formula & symmetry & functional & remark & net magnetic moment [μB per atom] \\
\hline
K₂Ba₁₀Si₄O₁₉ & P4/m, #83 & r2SCAN meta-GGA & - & 0.00 \\
La₄NiRu₂Si & Pm, #6 & r2SCAN+rVV10 & - & 0.00 \\
CsIr2As2 & I4/mmm & r2SCAN+rVV10 & - & 0.00 \\
CaHf₃N₄ & P6₃/mmc, #194 & r2SCAN meta-GGA & - & 0.00 \\
La₅ON₄ & I4/m, #87 & r2SCAN+rVV10 & - & 0.00 \\
BaZr₄N₆ & P2/c, #13 & revTPSS & - & 0.00 \\
LaAg₁₃Al₁₂O₂₆ & P-1, #2 & r2SCAN meta-GGA & - & 0.00 \\
ordered Sr₈AuZr₁.₅Ti₅.₅O₂₄ & P1, #1 & r2SCANh & - & 0.00 \\
Ge₉O₁₇ & P2₁, #4 & r2SCAN meta-GGA & - & 0.00 \\
Zn₃₈PtGeTe₄₀ & Pm, #6 & r2SCAN+rVV10 & - & 0.00 \\
SrLu₅Al₅SiO₁₈ & P2₁, #4 & r2SCAN meta-GGA & - & 0.00 \\
LiBaP & P63/mmc & r2SCAN+rVV10 & - & 0.00 \\
SrRu2Ge2 & I4/mmm & r2SCAN meta-GGA & - & 0.00 \\
BiHf₇Zr₈O₃₂ & P-42m, #111 & r2SCAN meta-GGA & - & 0.00 \\
LaY₂Ag₃F₁₂ & P3, #143 & r2SCAN meta-GGA & - & 0.00 \\
Sc2GaAlO6 & R3m & HSE06+D3 & - & 0.00 \\
Li₂MnO₂ & Ibca, #73 & r2SCAN+U & - & 0.00 \\
Na₄Mg₄CoBi₃ & C2/m, #12 & r2SCAN meta-GGA & - & 0.00 \\
InGaTiO₅ & Pnma, #62 & r2SCAN+rVV10 & - & 0.00 \\
Ba₂Sr₂Hf₃Nb₄O₁₅ & P4/mmm, #123 & r2SCAN meta-GGA & - & 0.00 \\
Cu₆PtO₈ & Pmmm, #47 & r2SCAN meta-GGA & the magnetic order is undecided & 0.00 \\
RbAg2VO4 & I-42m & r2SCAN+rVV10 & - & 0.00 \\
V₅O₆ & Cm, #8 & HSE06 hybrid DFT & - & 0.09 \\
Na₃Li₄Ag₂As₃ & Cc, #9 & r2SCAN+rVV10 & - & 0.00 \\
Mg4Se3S & Cmmm & r2SCAN+rVV10 & - & 0.00 \\
CrSn₂O₄(PO₄)₂ & P-1, #2 & r2SCAN+rVV10 & - & 0.00 \\
In₂Zr₆P₃S₆ & C2/m, #12 & r2SCAN meta-GGA & - & 0.00 \\
Ti₃C₂Bi₂ & R-3m, #166 & r2SCAN meta-GGA & - & 0.00 \\
DyNiTl & P-62m, #189 & r2SCAN meta-GGA & 4f moments left out & 0.00 \\
Ca₃GeO₄(O₂) & Cmc2₁, #36 & r2SCAN+rVV10 & - & 0.00 \\
Cu₂FeGaO₄ & P2/m, #10 & r2SCAN meta-GGA & - & 0.00 \\
PbLu6Y5O18 & Pm & r2SCAN meta-GGA & - & 0.00 \\